- corundum (alumina), point defect Ga_Al, charge +1, spin 1/2, about C1 symmetry, nucleus: Al with 6 O at 1.85 to 1.97 Å, 3.33 Å from the atom with the most spin: DD-PBE0 on HSE06 geometries (remark: the isotropic part lacks core polarization) isotropic hyperfine parameter a for ²⁷Al -8.75 MHz, axial hyperfine coupling constant b of ²⁷Al with A∥ = a + 2b 0.59 MHz
- aluminum nitride, point defect N_Al, charge -3, spin 1/2, about C1 symmetry, nucleus: Al with 5 N at 1.83 to 2.17 Å, 1.97 Å from the atom with the most spin: DD-PBE0 on HSE06 geometries (remark: the isotropic part lacks core polarization) isotropic hyperfine parameter a for ²⁷Al -13.4 MHz, axial hyperfine coupling constant b of ²⁷Al with A∥ = a + 2b 0.49 MHz